We ran r2SCAN+rVV10 on a surface Ta atom (bonded to 3 N, and to 2 O of the adsorbate; level with the adsorbate-free surface's top heavy atom) beside reacted hexafluoroacetylacetone (enol) (split into C5HF6O2 (on Ta) and H (on Ta)) on bare θ-TaN(0001), ending in Ta (coverage 1.12 per nm²) (remark: the surface is metastable, as it has a lower form; other products may be lower) and found that its shortest Ta-N bond distance is 2.21 Å, its longest Ta-N bond distance is 2.26 Å, its closest Ta–O contact distance to the adsorbate is 2.11 Å and its d_max(Ta–O) to the adsorbate is 2.12 Å.
When a Ta atom (in C16H40N4Ta; bonded to 4 N, and to O of the surface) of reacted Ta(NtBu)(NEt2)3 (turned into C16H40N4Ta (with H from the slab, on O)) on hydroxyl-covered monoclinic HfO2(-111) with OH densities of 2.3 nm⁻² (terminal) and 2.3 nm⁻² (bridging) (coverage 0.57 per nm²) is calculated with r2SCAN+rVV10 (remark: other products may be lower), the shortest Ta-N bond distance is 1.80 Å, the longest Ta-N bond distance is 2.26 Å, the d(Ta–O_surf) is 2.21 Å and the height above the topmost non-hydrogen atom of the adsorbate-free surface is 2.5 Å.